Computed values

Within TASK, Si_C near the interface of SiO2 with the polar (0001) and (000-1) faces of 4H-SiC (1.1 Å deep in 4H-SiC from interface 1, SiO2 on the (0001) Si face, 4-fold Si-coordinated site) (remark: one site in one model; shallow levels aren't counted) is found to have a stable charge across the gap of 4H-SiC of 0.00 e.